At the r²SCAN+rVV10 level, the triclinic C9H7NaO7(101) surface (space group P-1) (outermost layer O, subsurface H, from the bulk band edges) shows an electron affinity χ of 3.32 eV. At the HSE level, the monoclinic CaBaGeS4(010) surface (space group P2_1/m) (outermost layer half a layer of S, subsurface BaCaGeS2 and 2 S, from the bulk band edges) shows an electron affinity χ of 3.02 eV. According to r²SCAN, the scheelite-type CaSeO4(112) surface (outermost layer O, subsurface O, O and O, from the bulk band edges) has an electron affinity χ of 3.85 eV. At the r²SCAN level, the trigonal Mg2K2Si2O7(0001) surface (space group P-31m) (outermost layer half a layer of K2O, subsurface Si, from the bulk band edges) shows an electron affinity χ of -1.29 eV. According to r²SCAN+rVV10, the monoclinic SbAs3Te6(001) surface (space group P2_1/m) (outermost layer Te, subsurface As, from the bulk band edges) has an electron affinity χ of 4.39 eV. According to HSE, the tetragonal VZrBa2O6(110) surface (space group I4/mmm) (outermost layer Ba2O2, subsurface ZrVO4, from the bulk band edges) has an electron affinity χ of 0.99 eV. According to r²SCAN+rVV10, the triclinic C4H14Br4N2Pb(001) surface (space group P-1) (outermost layer half a layer of Pb, subsurface 2 Br, from the bulk band edges) has an electron affinity χ of 2.50 eV. At the HSE level, the trigonal LaLi3As2(0001) surface (space group P-3m1) (outermost layer half a layer of Li, subsurface Li and As, from the bulk band edges) shows an electron affinity χ of 2.47 eV. At the r²SCAN level, the trigonal Fe3LaBa2O9(10-11) surface (space group P-3m1) (outermost layer half a layer of FeO2, subsurface Ba, from the bulk band edges) shows an electron affinity χ of 3.96 eV. According to HSE, the half-Heusler BiNiSc(111) surface (outermost layer Bi, subsurface Ni, from the bulk band edges) has an electron affinity χ of 4.37 eV. At the r²SCAN level, the stannite SnZnAg2S4(101) surface (outermost layer S, subsurface Sn, from the bulk band edges) shows an electron affinity χ of 5.34 eV. According to r²SCAN, the (01-12) surface of Ti2Ru3As2 (space group R3m) (ending in As over As and 2 Ru, from the bulk band edges) has an electron affinity χ of 4.38 eV. According to HSE, the triclinic C2H5CdN3O5S(110) surface (space group P-1) (outermost layer H, subsurface H, H, H, O, O, CN and H, from the bulk band edges) has an electron affinity χ of 1.27 eV. According to HSE, the tetragonal Zn4O3S(110) surface (space group I-42m) (outermost layer Zn2OS, subsurface Zn, from the bulk band edges) has an electron affinity χ of 4.98 eV. Experimentally, PbSe (Fm-3m) has an electron affinity of 4.2 eV. According to HSE, the B1 PbSe(111) surface (outermost layer half a layer of Pb, subsurface Se, from the bulk band edges) has an electron affinity χ of 3.32 eV. According to r²SCAN+rVV10, the monoclinic WO9S2(110) surface (space group P2_1/c) (outermost layer 2 O (out of 3 O), subsurface O, O (out of 3 O) and OS, from the bulk band edges) has an electron affinity χ of 5.12 eV. At the r²SCAN+rVV10 level, the (100) surface of Zn2TeSe (space group P-4m2) (ending in ZnTe over ZnSe, from the bulk band edges) shows an electron affinity χ of 4.09 eV. According to r²SCAN, the rhombohedral Al8Sr14Ge3(10-11) surface (space group R-3) (outermost layer half a layer of Sr, subsurface Sr, from the bulk band edges) has an electron affinity χ of 2.68 eV. Measurements on WO3 (P21/c) find an electron affinity of 6.4 eV. According to r²SCAN, the orthorhombic WO3(100) surface (space group Pbcm) (outermost layer half a layer of O, subsurface W, from the bulk band edges) has an electron affinity χ of 6.28 eV. According to HSE, the orthorhombic LaC6N9(021) surface (space group Cmcm) (outermost layer N, subsurface 2 C, 2 N, N and 2 C, from the bulk band edges) has an electron affinity χ of 2.94 eV. At the r²SCAN+rVV10 level, the tetragonal CdCuAgSiTe4(103) surface (space group I-4) (outermost layer Ag, subsurface Te, from the bulk band edges) shows an electron affinity χ of 4.25 eV. At the HSE level, the (110) surface of Ag7PS6 (space group P213) (ending in AgS2 over 2 Ag, from the bulk band edges) shows an electron affinity χ of 4.08 eV. According to r²SCAN, the trigonal Ru2BiO6(0001) surface (space group P-31m) (outermost layer half a layer of Bi, subsurface 3 O, from the bulk band edges) has an electron affinity χ of 4.08 eV. At the HSE level, the monoclinic Ta2Sr3O8(001) surface (space group C2/c) (outermost layer half a layer of Sr, subsurface O, O, Ta, O, O, Sr, O, O, Ta, O, O, 2 Sr and O, from the bulk band edges) shows an electron affinity χ of 1.36 eV.